{"compound": "Er2ZnGe3", "space_group": "#62", "method": "r²SCAN", "blueshift of the highest-frequency Raman-active mode under 1% linear compression [cm^-1]": 9.72}